aluminum silicide (Al6Si5) [R-3c] by evGW0@r²SCAN -> calculated direct band gap 1.221 eV
CsBH4 [F-43m] by r²SCAN+D3(BJ) -> calculated direct band gap 6.055 eV
Sc2O3 (scandium oxide) [C2/m], lattice fixed to that of Ga2O3 by r2SCAN meta-GGA (remark: doubtful: a control may not isolate what it is meant to, or may not be quite as described) -> calculated direct band gap 3.607 eV; vs experimental value: unstrained Sc2O3 (cubic, Ia-3): band gap = 6.0 eV
Au3VSSe3 [R3m] by r²SCAN+rVV10 -> calculated direct band gap 0.944 eV